formula	system	functional	remark	energy as two hydroxyls less that as the whole molecule [eV]
one added water molecule (whole or as two hydroxyls) in amorphous InGaZnO4 of low density (5.24 g/cm³)	at a site beside a void where it rests at charge 0 as two hydroxyls, with O bonded to Zn at 2.11 Å, In at 2.19 Å, Zn at 2.23 Å, and O bonded to Zn at 1.95 Å, Zn at 1.95 Å	DD-PBE0	a learned potential made the glass; not checked against measurements, and a related check on crystals missed; one site in one model	-0.23